Calculated properties

* Nb at the Σ11 symmetric tilt grain boundary of bcc Mo with boundary plane (332) and tilt axis [1$\bar{1}$0], areal solute density 1/0.93 nm⁻²: r²SCAN (remark: not checked against measurements) surface segregation energy from a substitutional site in bulk Mo, solute left at its as-cleaved site (negative if bound) -0.08 eV